| crystal | case | theory | remark | total binding energy of the two coadsorbed reactants relative to the free molecules and surface (negative if bound) [eV] | relative energy of the separated products (separated reactants = 0) [eV] | energy of the separated products relative to the separated reactants for the best site found [eV] | ΔE (separated reactants → adsorbed products) [eV] | desorption energy of the gas-phase product [eV] |
|---|---|---|---|---|---|---|---|---|
| amorphous SiO₂ with a surface OH concentration of 4.1 × 10¹⁴ cm⁻² | etch step (*O)3SiCl + HCl(g) + H2O(g) → (*O)2SiCl2 + *OH + H2O(g) (HCl breaking the Si-O back bond, with H2O as the proton's relay), Si center with bond distances of 1.60, 1.62 and 1.64 Å to O and 2.04 Å to Cl before reaction, 1.64 Å bond cleaved, 1.45 nm² simulation cell | RPBE//r2SCAN+rVV10 | not checked against measurements; one patch of a glass that a learned potential made; one site of one small amorphous model; the reference surface relaxed to a lower form; the surface is metastable, as it has a lower form | -0.28 | -0.85 | -0.96 | -1.17 | 0.32 |